Ag<sub>2</sub>PbSiTe<sub>4</sub> (I-42m)
functional: TM
directionally averaged hole effective mass (harmonic mean): 0.354 mₑ

Cd<sub>3</sub>SnTe<sub>4</sub> (cadmium tin telluride) (I-42m)
functional: PBEsol
directionally averaged hole effective mass (harmonic mean): 0.587 mₑ

Cd<sub>4</sub>Al<sub>2</sub>AsPN<sub>8</sub> (Pm)
functional: mBEEF
remark: doubtful
directionally averaged hole effective mass (harmonic mean): 1.482 mₑ

ordered InP<sub>0.75</sub>Sb<sub>0.25</sub> (I-42m)
functional: r2SCAN
directionally averaged hole effective mass (harmonic mean): 0.116 mₑ